First-principles data

At the BLYP level, NaAgInGaTe4 [I-4, tetragonal] (remark: doubtful: it includes the strain energy of another functional's geometry) shows an energy of mixing from NaAgIn2Te4 and NaAgGa2Te4 in the I-42m structure of -1.405 meV/atom.